Formula & System & Theory & Remark & Binding energy (positive if bound) relative to interstitial H 6.5 Å into the orthorhombic Hf0.5Zr0.5O2 (Fermi level at the VBM of orthorhombic Hf0.5Zr0.5O2) [eV] \\
\hline
O vacancy plus H close to the interface between orthorhombic-phase Hf0.5Zr0.5O2(100) and amorphous Al2O3 & distance from interface 1 into the amorphous Al2O3: 0.0 Å & r2SCAN meta-GGA & one site in one model; a lower structure may be missing; the passivant doesn't stay bonded at the defect; its depth differs with its charge; not checked against measurements & 0.80 \\